Simulation summary

| Compound | Space group | Theory | Phonon energy at 50% accumulation of the 77 K electrical resistivity [meV] |
|---|---|---|---|
| InNi4Tm | F-43m, cubic | DFT-r2SCAN | 15 |
| Al3Ni5 | Cmmm, orthorhombic | DFT-r2SCAN | 19 |
| Ni2CaGe2 | I4/mmm, tetragonal | DFT-r2SCAN | 10 |
| Ag2Pd | C2/m, monoclinic | DFT-r2SCAN | 14 |
| LaCuGa3 | I4mm | DFT-r2SCAN | 12 |
| IrSr2 | Fm-3m, cubic | DFT-r2SCAN | 6.9 |
| Mg3PtAu2 | P4/mmm | PBEsol + spin-orbit coupling | 6.6 |
| ZrScN | P-6m2, hexagonal | DFT-r2SCAN | 8.8 |
| In2PtSr | Cmcm, orthorhombic | PBEsol + spin-orbit coupling | 9.7 |
| PtBaGe3 | I4mm, tetragonal | DFT-r2SCAN | 13 |
| La3V2N6 | I4/mmm | DFT-r2SCAN | 16 |
| Zr5SiSb3 | P63/mcm, hexagonal | DFT-r2SCAN | 15 |